DFT results

We ran DFT (PBEsol) on Al2Ga3N3O3 (Pmm2) and found that its ε$_{s}$ is 9.3. When NaAg2BiBr3Cl3 (P1) is calculated with DFT (r2SCAN), the ε$_{s}$ is 12.1. We ran RPA@r2SCAN on tetragonal AuAlSiSe$_{4}$ (I-4, no. 82) and found that its ΔE$_{f}$ is -0.57 eV atom⁻¹. We ran DFT-LDA on tetragonal Ca$_{2}$AgZn (P4/mmm, no. 123) and found that its ΔE$_{f}$ is -0.26 eV atom⁻¹.